{"formula": "La2Au4Zn2AlGa", "sg": "C222", "xc": "r2SCAN", "density [g/cm³]": 10.23, "mean distance to the nearest neighbour [Å]": 2.728, "lattice constant c [Å]": 6.115, "mean distance from Al to its 4 nearest neighbours [Å]": 2.561, "mean distance from Ga to its 4 nearest neighbours [Å]": 2.615}
{"formula": "hexagonal La3RhAl3Sn2", "sg": "P-62m, #189", "case": "(10-10)-oriented surface, thickness t = 19.3 Å", "xc": "r2SCAN+SOC", "calculated band gap [eV]": 0.00}
{"formula": "tetragonal YMn2B2", "sg": "I4/mmm, #139", "case": "(100)-oriented surface, thickness t = 5.1 Å", "xc": "r2SCAN", "remark": "doubtful", "magnetic moment [μB per atom]": 0.70}
{"formula": "tetragonal KNbO3", "case": "Eu-on-K substitution, doped with 16.7% europium", "xc": "optPBE-vdW", "remark": "doubtful", "net spin moment of the cell [μB]": 6.817, "largest spin moment on one atom [μB]": 6.474}
{"formula": "BaAg2ZnF8", "sg": "P-1", "case": "neutral F interstitial, 36-atom cell", "xc": "r2SCAN", "density of states within about 0.4 eV of the Fermi level [states/eV per atom]": 0.383}
{"formula": "orthorhombic La3Y2Bi4Sb", "sg": "Imm2, #44", "xc": "MACE-MPA-0 (machine-learned potential)", "shear modulus (Hill average) [GPa]": 27.97, "Young's modulus (Hill average) [GPa]": 70.19, "highest zone-centre vibration of the computed cell [cm⁻¹]": 140.5, "energy of mixing from La5Bi4Sb and Y5Bi4Sb in the Immm structure [meV/atom]": 13.58, "Poisson's ratio (Hill average)": 0.255, "longitudinal speed of sound in a polycrystal [km/s]": 3.381}
{"formula": "Ti3Se4", "sg": "C2/m", "case": "(010) surface, 5.2 Å film", "xc": "HSE06", "ionization energy [eV]": 4.74}
{"formula": "orthorhombic Bi2Al4O9", "sg": "Pbam, #55", "case": "Cd-on-Al substitution (6-fold site), 1/8 substitution", "xc": "HLE16", "calculated gap between filled and empty levels [eV]": 0.000}
{"formula": "orthorhombic Sr2Ag4GaSn3", "sg": "C222, #21", "case": "La-on-Sr substitution, 1/6 substitution", "xc": "r2SCAN", "mean distance from the doped site to its 16 nearest neighbours [Å]": 3.589}
{"formula": "trigonal TiPt3Se8", "sg": "P-3m1, #164", "case": "neutral F at an interstitial site, cell size N_atoms = 36", "xc": "rVV10", "density of states within about 0.4 eV of the Fermi level [states/eV per atom]": 0.210}
{"formula": "monoclinic CsRbHOCl", "sg": "Cm, #8", "case": "(010)-oriented surface, thickness t = 12.9 Å", "xc": "HSEsol", "calculated band gap [eV]": 3.46}
{"formula": "rhombohedral Ru6Pt", "sg": "R-3m, #166", "case": "(0001)-oriented surface, thickness t = 15.4 Å", "xc": "SevenNet-l3i5 (machine-learned potential)", "surface energy [J/m²]": 2.63}
{"formula": "tetragonal CaMg5Sc4", "sg": "P4/mmm, #123", "xc": "OFR2", "density of states within about 0.4 eV of the Fermi level [states/eV per atom]": 1.009}
{"formula": "orthorhombic Ca3Cd4", "sg": "Immm, #71", "xc": "PBEsol", "transverse speed of sound in a polycrystal [km/s]": 1.821, "elastic Debye temperature [K]": 201.9}
{"formula": "SnGeSe4", "sg": "P21/m", "case": "sheet, 2 layers", "xc": "BEEF-vdW", "electron affinity [eV]": 5.78}
{"formula": "monoclinic In3AlP2SbAs", "sg": "Cm, #8", "xc": "LDA", "bulk modulus [GPa]": 64}